DFT results

We ran DFT (PBEsol) on a (10-10) slab of titanium zinc nitride (Ti3ZnN) (P6_3/mmc) (film thickness 4.9 Å) and found that its surface energy is 2.14 J/m². When a (010) slab of intermetallic Zr2NiCu (P2_1/m) (film thickness 8.3 Å) is calculated with vdW-DF-C09, the work function is 3.38 eV. When a neutral Mo vacancy (next to 4 Se and 2 Te) in WMoSe2Te2 (Pmm2) (24-atom cell, from the pure elements) is calculated with r²SCAN+rVV10, the defect formation energy is 4.58 eV. We ran rVV10 on a neutral Se-on-Ga antisite (site 1 of 4) in Ga4Al4Se7S (P3m1) (48-atom cell) (remark: doubtful: the moment doesn't fit the electron count, so bands are partly filled on this k-mesh) and found that its calculated gap between filled and empty levels is 0.000 eV. We ran HSE12s on a (010) slab of tungsten nickel boride (W2NiB2) (Immm) (film thickness 6.8 Å) (remark: doubtful) and found that its work function is 5.04 eV. We ran DFT (PBEsol) on a (010) slab of calcium silver zinc fluoride (CaAg2ZnF8) (C2/m) (film thickness 3.4 Å) and found that its work function is 7.52 eV. We ran DFT (PBEsol) on MgYAu2Zn2 (P-3m1) and found that its volume is 18.5 Å³ per atom. We ran HSE06 hybrid DFT on PdSeICl (P-1) and found that its calculated smallest direct gap is 1.583 eV. When titanium palladium nitride (Ti2PdN) (R-3m) is calculated with DFT (PBEsol) (remark: without LO-TO splitting), the top optical phonon is 613 cm⁻¹. We ran r2SCAN meta-GGA on a neutral Se vacancy (VSe) (site 3 of 6) in ordered Sn0.5Ge0.5Se (P3m1) (pure-element reservoirs, 36-atom supercell) and found that its defect formation energy is 2.20 eV. We ran DFT (PBEsol) on ordered Mg0.5Hg0.5I (R-3m) and found that its mean electron mass is 0.42 electron masses. We ran DFT (PBEsol) on a Ni-on-Co substitution (NiCo) (site 3 of 4) in intermetallic CoPt (R3m) (6.25% Ni-doped) and found that its lattice constant a is 2.661 Å, its lattice constant c is 51.24 Å, its mean distance from the doped site to its 12 nearest neighbours is 2.558 Å and its change in volume per atom is 0.028 %.